Within r2SCAN+rVV10, a ferroelectric Pca2_1 Hf0.5Zr0.5O2(001) film sandwiched between Ti-terminated TiN(111) electrodes under short-circuit conditions (8 cation planes thick, ordered alloy, rock-salt TiN strained to fit the film, abrupt single-domain model, polarization counted from cubic fluorite, with 1/2 O removed and 1/2 F added for each outermost cation at its top interface, polarized toward the top interface, planes counted from the interface that the polarization points away from) (remark: not checked against measurements) is found to have a density of states at the Fermi level in cation plane 7 of 0.052 per eV per cation and a density of states at the Fermi level in cation plane 8 of 0.26 per eV per cation.